Simulation summary

According to DFT-PBEsol, InVC2 [P63mc] has a lowest zone-center optical phonon frequency (negative if imaginary) of 54.18 cm⁻¹.
According to PET-MAD-S 1.6 (machine-learned potential), Ga2B3N3As2 [Cm] has a lowest zone-center optical phonon frequency (negative if imaginary) of -262.4 cm⁻¹.
At the PET-OMat-S (machine-learned potential) level, K2TaNbO6 [P4/mmm] shows a lowest zone-center optical phonon frequency (negative if imaginary) of -176.1 cm⁻¹.
At the DFT-PBE level, a 2D slab of AlN (aluminum nitride) (biaxial in-plane strain ε = +1.6%) shows a lowest zone-center optical phonon frequency (negative if imaginary) of 418.3 cm⁻¹.
Measurements on TiO2 (I41/amd) find an electronic permittivity of 6.25 (anatase, single crystal, from square of refractive index), a refractive index of 2.554 (anatase, at 589 nm) and a size of the birefringence of 0.073 (anatase, at 589 nm, uniaxial negative). At the DFT-PBEsol level, anatase titanium dioxide [I41/amd] (C2/c before relaxation) shows a lowest zone-center optical phonon frequency (negative if imaginary) of 140.0 cm⁻¹, a mean electronic dielectric constant ε∞ of 6.716, a directionally averaged long-wavelength refractive index of 2.592 and an optical birefringence (extraordinary minus ordinary) of -0.113.
According to rev-vdW-DF2, TaNbP2 [Imm2] has a lowest zone-center optical phonon frequency (negative if imaginary) of 156.9 cm⁻¹.
According to GFN1-xTB (tight binding), c-titanium disulfide (+2.25% (001) biaxial strain, out-of-plane dimension fixed) has a lowest zone-center optical phonon frequency (negative if imaginary) of -43.24 cm⁻¹.
At the PET-MAD-S 1.6 (machine-learned potential) level, AgInTe2 (silver indium telluride) [R3m] shows a lowest zone-center optical phonon frequency (negative if imaginary) of 26.94 cm⁻¹.
According to EAM (force field), PtAu [P4/mmm] ((110)-plane biaxial strain: +1%) has a lowest zone-center optical phonon frequency (negative if imaginary) of 92.74 cm⁻¹.
According to PBE+D3(BJ), GaAlAs2 [P3m1] (-1.6% biaxial strain in the (0001) plane) has a lowest zone-center optical phonon frequency (negative if imaginary) of 58.78 cm⁻¹.
At the DFT (LDA) level, cubic perovskite lanthanum aluminate (uniaxially strained by -1.5% along [111]) shows a lowest zone-center optical phonon frequency (negative if imaginary) of 163.2 cm⁻¹.
At the PET-MAD-S 1.6 (machine-learned potential) level, NaAgIBr [R3m] shows a lowest zone-center optical phonon frequency (negative if imaginary) of 48.13 cm⁻¹.
According to r2SCAN+D3(BJ), ZnSn3O4 [I4mm] has a lowest zone-center optical phonon frequency (negative if imaginary) of 90.52 cm⁻¹.
At the DFT-PBE level, NaLaTi2O6 [P4/mmm] shows a lowest zone-center optical phonon frequency (negative if imaginary) of -68.30 cm⁻¹ and a mean electronic dielectric constant ε∞ of 6.316.
At the PET-OMat-S (machine-learned potential) level, Ga6N5As [Cm] shows a lowest zone-center optical phonon frequency (negative if imaginary) of 72.86 cm⁻¹.
At the PBE+D3(BJ) level, InBPSb [R3m] (at 6 gigapascals) shows a lowest zone-center optical phonon frequency (negative if imaginary) of 58.54 cm⁻¹.